Computed values

* α-cristobalite SiO2(101) slab bearing 4.9 single silanols (≡Si-OH) per square nanometer of surface, band of the rock of CH3 bonded to N (mixed with the antisymmetric N-C stretch of CH3 bonded to N; the 4th highest in wavenumber of 4 such; 4 modes per cell) at the reacting site after the step O-H* + SiMe2(NMe2)2 → O-SiMe(NMe2)2* + CH4, 1.6 nm² cell: r2SCAN+rVV10 (remark: such values missed their lab check in r2SCAN+rVV10; the product may have lower forms) mean harmonic wavenumber weighted by IR intensity 1107 cm⁻¹, harmonic freq. (deuterated, H → D) 843 cm⁻¹